Computed values

Task: estimate the r2SCAN + transition-state theory result for H at an interstitial site in amorphous InGaZnO4 formed by cooling at 3 K/ps (S3 (168-atom structural model)) (remark: a learned potential made the glass; the activation energy is too high, to judge by measurements).
Answer: activation energy of diffusion for the defect in the +1 charge state, 100–400 °C 1.03 eV and log10 of the diffusion pre-exponential factor D_0 in cm²/s, charge state +1, 100 to 400 °C -2.2